DFT results

Crystal, Space group, Case, Functional, Remark, Result
zinc blende ZnO with Li on 4.17% of the cation sites and Sc on 4.17% of the cation sites, -, "stress-free, one quasi-random Zn44Li2Sc2O48 cell", DFT (PBEsol), not checked against measurements, a lattice parameter 4.552 Å
"initially bare Cu(100), after adsorbing 15.8 F per nm²", -, "removal of one surface atom as CuF(g), 1.01 nm² cell", r²SCAN+rVV10, "not checked against measurements; a rebuilt layer, which a real surface needn't reach; an upper bound", "removal energy at the easiest site found, with any ligands taken from the surface 3.36 eV"
interstitial C at the coincidence interface of B20 CoSi(001) with O-terminated α-quartz SiO2(0001), -, "one solute atom per 1.54 nm², matched at 8:7 surface cells, rotated by 0°, SiO2 strained by 2.9% and 1.8%", DFT (PBEsol), "the same calculation in r2SCAN missed its lab check; an idealized interface, with no sites tried inside the SiO2; the partner has distorted; the host has moments that may be an artifact; the interface was relaxed in a higher electronic state; the fracture surfaces are metastable; the conductor would break within itself first; the bare oxygen-rich face may have a lower form", "Rice-Wang strengthening energy per solute atom (positive = strengthening, negative = embrittling), solute remaining on the CoSi surface -0.29 eV"
β-SiC, -, "complex of a vacancy on the C sublattice and P at the Si position, 3C polytype, charge 0, spin 1/2, about Cs symmetry, nucleus: C with 4 Si at 1.88 to 1.89 Å, 1.89 Å from the atom with the most spin, mean of 2 alike", r²SCAN on HSE06 geometries, -, N↑ − N↓ in the atom's Voronoi cell 0.024 electrons
"SiCl3CH3/NiSi(010) (Ni/Si-terminated, axis convention b < a < c)", -, -, detailed balance with unit sticking on rev-vdW-DF2, this method missed its lab check on binding energies, log10 k_des (s⁻¹) at 200 °C 12.1; log10 k_des (s⁻¹) at 300 °C 12.7; log10 k_des (s⁻¹) at 400 °C 13.1
orthorhombic Sb2Se3, Pnma, "Be on Sb's site, on the 4c site with 6 Se neighbours at a mean 2.95 Å", DD-RSH-CAM, this method missed its lab check, highest thermodynamically stable charge state 1 e; lower end of the stable charge-state range -1 e
HfZrO4, Pc, "Sr on Hf's site next to Ta on Hf's site, polar orthorhombic phase, Hf and Zr in alternate (001) planes, charge 0, spin 1/2, about C1 symmetry, nucleus: O with 1 Hf at 2.08 Å, 1 O at 2.08 Å, 1 Zr at 2.10 Å and 1 Sr at 2.33 Å, with the most spin", r²SCAN on HSE06 geometries, this charge is never the stable one; in a test radical the isotropic part was over 25% off the all-electron value, "isotropic hyperfine parameter a for ¹⁷O -85.2 MHz; axial component of the ¹⁷O hyperfine tensor, (A∥ − A_iso)/2 -91.0 MHz"
interstitial H in amorphous Sn-Zn-O with an Sn/Zn atomic ratio of 2/1, -, site-averaged value, HSE06 (relaxed in HSE06), "a learned potential made the glass; not checked against measurements; leaves out levels buried in the valence band, so may be too shallow; some of its traps are shallow in r2SCAN, and may ionise in a larger cell", "occupied Kohn–Sham defect level relative to the CBM, q = -1, hydroxyl beside two trapped electrons -1.08 eV"
an extra Ge atom in hydrogenated amorphous silicon carbide (SiC:H) with 42% H, -, "charge 0, mean over cells' lowest sites", DFT (r2SCAN), this method missed its lab check; the glass is a bond-switching model, separation of the germanium atom from its closest neighbor 1.67 Å
InP, F-43m, "recoiling In atom, bonded to 4 P, 144-atom cell at 0 K, kicked along [-1 -0.72 0.65], 11° from pointing at a bonded neighbour, on a line that passes 0.5 Å from the P atom 2.5 Å ahead, one trajectory after a recoil of 17.2 eV", r²SCAN molecular dynamics, -, time of maximum potential energy 219.8 fs; distance between the recoiling atom and its original site at the time of maximum PE 3.71 Å; shortest In-In interatomic distance in the supercell during the trajectory 2.37 Å; shortest In-P interatomic distance in the supercell during the trajectory 1.90 Å; shortest P-P interatomic distance in the supercell during the trajectory 1.90 Å
Mg substituting for one Ni atom 1.7 Å beneath the (100) surface of ferromagnetic Ni, -, -, RPBE on rescaled rev-vdW-DF2 geometries, the same calculation in rev-vdW-DF2 missed its lab check on pure metals, "ΔE for host + Mg(s) → host with Mg replacing one Ni + Ni(s, ferromagnetic) -0.10 eV; ΔE_seg (this site minus the equivalent site at 5.2 Å depth) 0.04 eV"
one B atom on suspended 1H-WS2 monolayer with a closest-spaced top–bottom pair of S vacancies, -, -, r²SCAN+rVV10, "r2SCAN+rVV10 missed the one such barrier measured; bonds of the sheet break open; only between two bound sites, not for getting free; leaving the opening costs more", penetration barrier through the sheet from the landing site 0.74 eV
"fluorinated bixbyite Y2O3(111), with 3.1 bridging F per nm²", -, "Si atom (in C3H9Si; bonded to 3 C, and to O of the surface) of reacted SiMe3Cl (split into C3H9Si (on O) and Cl (on Y)), coverage 0.52 per nm²", PBEsol ΔSCF on r²SCAN+rVV10 geometries, "its lab check passed, but had no case like this; other products may be lower", BE(Si 2p3/2) relative to E_vac of the surface prior to adsorption (single-line experimental calibration) 105.81 eV
extra Ga atom at an interstitial site near the amorphous Al2O3/amorphous InGa3Zn2O8 interface, -, "depth of 5.2 Å in amorphous Al2O3 from interface 2, 4 O neighbor(s) in charge state +3, 1 O neighbor(s) in charge state +1", TASK, one site in one model; a metastable level in HSE06; the same calculation in HSE06 missed its lab check, (+2/+1) charge transition level above the a-InGa3Zn2O8 VBM 2.58 eV
In-Zn-O in the amorphous phase (In:Zn at. ratio 1:3), -, "O atom (of a hydroxyl; neighbours Zn at 1.94 Å (which has 4 O), Zn at 2.14 Å (5 O), In at 2.45 Å (4 O); H at 0.977 Å; 0.98 Å from the defect) at interstitial H (charge -1; as a hydroxyl; nearest metals Zn at 2.4 Å, Zn at 2.9 Å, In at 2.9 Å, Zn at 2.9 Å and In at 3.0 Å)", HSE06 ΔSCF on r²SCAN geometries, "a learned potential made the glass; it may ionize in a larger cell; metals trap two of the electrons, and in HSE06 such forms are almost never as stable as charge +1; includes a lasting rearrangement of the glass; without the cell's charged background, about 0.2 eV higher per unit of positive charge", O 1s core-level shift (CLS) from the mean O binding energy in the pristine film 1.19 eV
amorphous phase of In-Ga-Zn-O with 1:4:1 cation stoichiometry, -, "O atom (neighbours Ga at 1.88 Å (which has 4 O), Ga at 1.95 Å (4 O), In at 2.19 Å (6 O), In at 2.58 Å (6 O)), sample 7, generated by quenching, no defect introduced, smeared by 1 eV, energy axis anchored to the peak position measured for ZnO", r²SCAN with half a core hole, such values missed their lab check; a learned potential made the glass, onset energy of the oxygen K-edge NEXAFS spectrum at the 0.25 Mb level 532.83 eV; center of mass of the O K-edge XAS spectrum between 528 and 548 eV 538.59 eV; energy of the 1st of 2 peaks in the oxygen K-edge X-ray absorption spectrum 535.0 eV; photon energy of O K-edge absorption peak 2 of 2 537.3 eV